Q: What does r2SCAN+rVV10 give for the reaction O-Al(iBu)2* + NH3 → O-Al(iBu)(NH2)* + isobutane (co-reactant's ligand exchange; following O-H* + Al(iBu)3 → O-Al(iBu)2* + isobutane; the grafted Al is bonded to one O and one OH of the surface) on (101) surface of α-cristobalite SiO2 with 4.9 Q³ silanols per nm² (simulation box cross-sectional area: 1.63 nm2)?
A: The highest occupied level of the slab (after the step, with any gaseous product gone, relative to vacuum) is -6.54 eV, the lowest unoccupied level of the slab (after the step, with any gaseous product gone, relative to vacuum) is -1.27 eV and the change in the cell's outward dipole (after the step, with any gaseous product gone, from the surface before the step) is 0.49 e Å.

Q: What does r2SCAN+rVV10 give for the etch step (*Si)(*SiH)SiF2 + F(g) → (*Si)SiF3 + *SiH• (F• breaking the Si-Si chain bond; once the site has reacted with 1 HF) on Si(110) with a single hydrogen atom chemisorbed on each first-layer silicon atom (simulation box with 1.25 nm² in-plane area) (remark: its k-points omit Γ, so the gap may be too wide)?
A: The highest occupied level of the slab (before the step, relative to vacuum) is -5.50 eV and the lowest unoccupied level of the slab (before the step, relative to vacuum) is -3.45 eV.